Computed values

| crystal | space group | method | remark | formation energy per atom [eV/atom] |
|---|---|---|---|---|
| AuCu2Sn | Ama2, orthorhombic | PW91 | doubtful: it includes the strain energy of another functional's geometry | 0.04 |
| Ta5NbW6 | Cm, monoclinic | PET-OMat-S (machine-learned potential) | - | -0.06 |